Simulation summary

Q: What does r2SCAN+rVV10 give for the etch step (*NH)2(*O)Si(OH) + HF(g) + HF(g) → (*NH)2(*O)SiF + HF(g) + H2O(g) (HF replacing OH, with a second HF as the proton's relay) on amorphous Si2N2O with 1.7 NH2, 3.4 OH and 3.4 NH per nm² (at the Si that starts bonded to O at 1.62, O at 1.66, N at 1.70 and N at 1.73 Å, whose 1.62 Å bond breaks, 1.18 nm² cell) (remark: one patch of a glass that a learned potential made; one site of one small amorphous model; the surface is metastable, as it has a lower form)?
A: The ΔZPE for co-adsorption of both molecules prior to reaction is 0.09 eV.